| Formula | Method | ΔS_TS (298 K, 1 bar, singlet, step 1 of 2, vs. separated reactants) [J/(mol K)] | Zero-point vibrational energy (ZPVE) of the transition state relative to the separated reactants for singlet step 1 of 2 [kJ/mol] |
|---|---|---|---|
| protonolysis reaction MoO(NH2)2Cl2(g) + NH3(g) → MoO(NH2)3Cl(g) + HCl(g) | ωB97X-D3(BJ) | -155.1 | 7.3 |
| gas-phase ligand exchange Ta((CH3)3CN)(N(CH3)2)3 + SiH2Cl2 → Ta((CH3)3CN)(N(CH3)2)2Cl + SiH2ClN(CH3)2 | ωB97X-D3(BJ) | -193.7 | 7.2 |